According to RPBE//rev-vdW-DF2, adsorbed (CH3)2NNH2 splitting into adsorbed N(CH3)2 and NH2 on Ir(111) predosed with 1.9 (EtCp) per nm² (simulation cell of 1.61 nm² in the surface plane) (remark: any barrier to entering the layer is left out) has an E_TS relative to the gas-phase reactant of 0.32 eV.

At the harmonic transition-state theory on RPBE//rev-vdW-DF2 level, *CH3OH → *CH2OH + *H on CH2CHCHCH2*-precovered Mo(110), 1.8 CH2CHCHCH2* nm⁻² (simulation cell of 1.12 nm² in the surface plane) (remark: the layer has a lower arrangement that the search missed; any barrier to entering the layer is left out) shows a decadic logarithm of the reactive sticking coefficient at 300 °C in the absence of blocking by the layer of -11.2.

At the GGA-PBEsol level, an α-In2Se3-type AlInTe3 monolayer ordered Te-Al-Te-In-Te upward (E(reversed) − E(polar, fourfold metal below), reversed form on its own relaxed lattice) (remark: not checked against measurements; the gap closes away from the polar form, so it's sensitive to the k-mesh) shows a total energy referenced to the polar state of -87.77 meV per 5-atom cell.

According to PBEsol ΔSCF on r2SCAN+rVV10 geometries, a C atom (bonded to H, N and C, and to Si of the surface) of intact adsorbed pyrrole on bare (010) surface of NiSi (space group Pnma, b < a and b < c) (adsorbed at an areal density of 0.89/nm²) (remark: its lab check passed, but had no case like this; the thin slab distorts; the surface is metastable, as it has a lower form) has a BE(C 1s) relative to the Fermi edge with single-line experimental calibration of 285.53 eV.

According to rev-vdW-DF2, gaseous HfC16H40N4Si2, the monomer of Hf2(C8H20N2Si)4 (C8H20N2Si has SMILES CC(C)[N-][Si](C)(C)[N-]C(C)C) (of the crystal in space group P21/c, Z = 4 (primitive cell), hypothetical packing adopted from the Zr analogue) has a permanent dipole moment of 0.21 D.

At the HSE level, substitutional carbon on the silicon site in beta-Si3N4 (overall spin moment 1 μB when the defect charge is +1, 0 μB when it is 0) (remark: one vibration describes it poorly; such values missed their lab check) shows an effective vibrational energy ħΩ of the charge +1 state along the +1/0 configuration coordinate of 40 meV, a Huang-Rhys parameter for charge state 0, from the relaxed geometry of charge state +1 of 22, an effective vibrational energy ħΩ of the charge 0 state along the +1/0 configuration coordinate of 73 meV and a spectral width of the emission at T = 0 K (e⁻ capture, initial q = +1) of 0.44 eV.

According to LAK on r2SCAN geometries, an H atom (neighbours In at 1.81 Å (which has 4 O), In at 2.02 Å (3 O); nearest O at 2.45 and 2.69 Å) at an O vacancy with one H 2.7 Å away (charge 0; as H on metal; the missing O was bonded to 3 In; the metals nearest to the vacant site are In at 1.7 Å, Zn at 2.4 Å, In at 2.5 Å, Zn at 2.5 Å and Zn at 3.2 Å) in amorphous InZnO_x (In/Zn = 2/1) (remark: a learned potential made the glass; the structure isn't a minimum in HSE06; it may ionize in a larger cell; this form is never the stable one in HSE06) has a s-projected atomic spin population (PAW sphere) of 0.044 electrons.

According to detailed balance with unit sticking on rev-vdW-DF2, Al(C2H5)2Cl/CoAl(110) with mixed Al/Co termination (remark: this method missed its lab check on binding energies) has a log10 of the desorption rate constant in s⁻¹ at 200 °C of -0.8 and a log10 of the desorption rate constant in s⁻¹ at 300 °C of 2.4.

According to r2SCAN+rVV10, InMe3 adsorbed on chlorinated α-Al2O3(0001), with 5.1 terminal Cl and 5.1 bridging OH per nm² (adsorbed as the whole molecule, 0.73 per square nanometre) (remark: not checked against measurements; at best metastable, as a reacted form is lower in r2SCAN+rVV10) has an E_slab+ads − E_slab − E_ads,free of -0.53 eV.

At the GGA-PBEsol level, B_i at the NiAl(110)/w-AlN(000-1) (N-terminated) commensurate interface (areal solute density 1/0.93 nm⁻², commensurate 8:11 surface cells, θ = 12.4°, ε(AlN) = 3.7%, -2.7%) (remark: not checked against measurements; an idealized interface, with no sites tried inside the AlN) shows an E_seg,min (bulk interstitial reference in NiAl, negative = bound) of -2.78 eV.

At the harmonic transition-state theory on optB88-vdW//rev-vdW-DF2 level, the reaction Pt(CH3)3(Cp)* → Pt(CH3)3* + (Cp)* on Si-terminated PtSi(011) (axes b < a < c) precovered with 2.5 H per nm² (simulation cell of 1.58 nm² in the surface plane) (remark: the same calculation in rev-vdW-DF2 missed its lab check on clean surfaces' barriers; the path may rise further; only an estimate, as no saddle converged; may be too fast, as any rise to the separated fragments isn't counted) shows a lg(k_fwd/s⁻¹) at 200 °C of 10.2, a lg(k_fwd/s⁻¹) at 300 °C of 10.6 and a lg(k_fwd/s⁻¹) at 400 °C of 10.9.

According to r2SCAN+rVV10//rev-vdW-DF2, the decomposition of surface-bound CH3OH to surface-bound CH2OH and H on Rh(111) with 11.9 coadsorbed O atoms per nm² (simulation cell of 1.01 nm² in the surface plane) (remark: not checked against measurements; the layer rearranges into a higher form than its reference, and a lower one may exist; the slab's lower magnetic state isn't used) has a ΔE_r (each adsorbed species calculated separately) of 0.74 eV.

According to optB86b-vdW on r2SCAN geometries, substitutional zinc on the carbon site in MoC in #187 (element-rich limits at μ_i = μ_i(pure element) or where a vacancy formation energy reaches zero, other compounds neglected) (remark: not checked against measurements) has a heat of solution of bulk zinc at the Mo-rich limit of 5.18 eV and a heat of solution of bulk zinc at the C-rich limit of 5.63 eV.

At the RPBE//r2SCAN+rVV10 level, the reaction SiH2Cl2(g) + H* → SiH2Cl* + HCl(g) (exchange with a surface group; the molecule's Si atom gives one of its own H atoms to the leaving group, and takes the surface's) at a surface Sn atom next to Ge on (2×1) phase of H-covered Ge(001) (2.56 nm² slab cell) (remark: not checked against measurements) shows a reactant adsorption energy (negative if bound) of 0.26 eV, a ΔE_rxn from the separated reactants to the separated products of 0.56 eV, an energy of reaction from isolated reactants to adsorbed products, before any product desorbs of 0.79 eV and a desorption energy E_des (gaseous product) of -0.23 eV.

At the LAK on r2SCAN geometries level, an O atom (bonded to 2 Ga and 1 Zn; 3.68 Å from the defect) at interstitial H (charge +1; as a hydroxyl; nearest metals Ga at 2.4 Å, Ga at 2.4 Å, Zn at 2.5 Å, Zn at 2.6 Å and Zn at 2.9 Å) in amorphous Ga-Zn oxide (Ga:Zn = 1:1) (remark: such values missed their lab check; a learned potential made the glass) shows an oxygen-17 quadrupolar coupling C_Q of 5.21 MHz.

According to r²SCAN, La solute in VN in #187 (element-rich limits at μ_i = μ_i(pure element) or where a vacancy formation energy reaches zero, other compounds neglected) (remark: this method missed its lab check; this route is in doubt) has an equilibrium activation energy for diffusion by the V vacancy mechanism, relative to its most stable site (V-rich limit) of 5.72 eV and an equilibrium activation energy for diffusion by the V vacancy mechanism, relative to its most stable site (N-rich limit) of 3.01 eV.

According to transition-state theory on PBEsol with r2SCAN+rVV10's prefactor, an isolated Al adatom at the B-type step (triangular microfacet) on Zn(0001) (remark: the same calculation in r2SCAN+rVV10 missed its lab check on barriers; the adatom is metastable, as it's lower once it enters or rearranges the surface) has a hopping rate per path along the step edge, at its foot, at 25 °C of 1.8e+09 s⁻¹, a hopping rate per path along the step edge, at its foot, at 100 °C of 8.3e+09 s⁻¹, a hopping rate per path along the step edge, at its foot, at 250 °C of 4.9e+10 s⁻¹ and a hopping rate per path along the step edge, at its foot, at 400 °C of 1.3e+11 s⁻¹.

According to rev-vdW-DF2, adsorbed NH2NH on Ru(0001) with preadsorbed CH3 at 5.9 per nm² (simulation cell of 1.02 nm² in the surface plane) (remark: this method missed its lab check on clean surfaces) has a formation energy relative to NH3(g) and H2(g) of 0.60 eV and an adsorption energy relative to that on the clean surface (positive = destabilized) of 0.56 eV.

According to rev-vdW-DF2, an adatom of Cl on free-standing monolayer ZrNCl (β) (remark: not checked against measurements) has a binding energy of the free neutral atom to the sheet (positive if bound) of 0.37 eV.

According to G0W0@ωB97X-D3(BJ)//ωB97X-D3(BJ), gaseous WCp(CO)2 (name: dicarbonyl(cyclopentadienyl)tungsten) (remark: not checked against measurements; a ground state's spin is unsure) has an E_B of occupied level 1 (numbered from the HOMO, degenerate levels grouped) of 7.2 eV, an E_B of occupied level 2 (numbered from the HOMO, degenerate levels grouped) of 7.3 eV, an E_B of occupied level 3 (numbered from the HOMO, degenerate levels grouped) of 7.9 eV, an E_B of occupied level 4 (numbered from the HOMO, degenerate levels grouped) of 8.1 eV, an E_B of occupied level 5 (numbered from the HOMO, degenerate levels grouped) of 8.1 eV and an E_B of occupied level 6 (numbered from the HOMO, degenerate levels grouped) of 9.9 eV.

At the HSE06 ΔSCF on r2SCAN geometries level, substitutional indium on the gallium site next to substitutional silicon on the gallium site in GaN (charge +1, atom: Si with 4 N at 1.76 to 1.79 Å, part of the defect) (remark: such values missed their lab check; the frozen core may make Si's shifts 10 to 20% too large) shows a Si 2p core-level shift with respect to Si_Ga in the +1 charge state of -0.05 eV.

According to r2SCAN+rVV10 + harmonic transition-state theory, a regular O atom near the interface of amorphous Al2O3 on SnO(001) (3.8 Å into the amorphous Al2O3 from interface 2, total charge +1, reaction: O-H → H on another O, sought towards the channel's middle) (remark: one path at one site in one model; only H's modes are counted; no tunnelling; not checked against measurements) has a k_H/k_D for the forward reaction at 125 °C of 3.1, a k_H/k_D for the forward reaction at 400 °C of 2.1, a k_H/k_D for the reverse reaction at 125 °C of 3.3 and a k_H/k_D for the reverse reaction at 400 °C of 2.3.

At the r2SCAN ΔSCF on HSE06 geometries level, an N atom (bonded to 3 Si at 1.68 to 1.72 Å; 3.4 Å from the defect's centre; 3.8 Å into the amorphous Si3N4 from the other interface) at interstitial H (charge +1; 4.2 Å into the amorphous Si3N4 from the interface) in a stack of Si3N4-on-silicon system with (001) substrate orientation (remark: atoms' shifts narrowly missed their lab check; one small model of the interface) shows an E_B − ⟨E_B⟩ for N 1s (average taken inside the amorphous Si3N4 without the defect) of 0.32 eV.

According to transition-state theory on r2SCAN+rVV10, the reaction O-Mn(EtCp)* + NH3 → O-Mn(NH2)* + EtCpH (co-reactant's ligand exchange; following O-H* + Mn(EtCp)2 → O-Mn(EtCp)* + EtCpH; the grafted Mn is bonded to one O and one OH of the surface) on alpha-cristobalite SiO2 (101) surface, single silanol coverage 4.9 /nm² (1.63 nm² slab cell) (remark: this method missed its lab check on barriers; a lower path may exist) has a log10 of the rate in s⁻¹ per unoccupied site for gas-phase reactant at 1 Torr crossing the barrier at 200 °C of -1.7, a log10 of the rate in s⁻¹ per unoccupied site for gas-phase reactant at 1 Torr crossing the barrier at 300 °C of -1.1, a log10 of the rate in s⁻¹ per unoccupied site for gas-phase reactant at 1 Torr crossing the barrier at 400 °C of -0.6, a lg(k/s⁻¹), adsorbed state → TS, at 100 °C of -4.2, a lg(k/s⁻¹), adsorbed state → TS, at 200 °C of -0.7 and a lg(k/s⁻¹), adsorbed state → TS, at 300 °C of 1.5.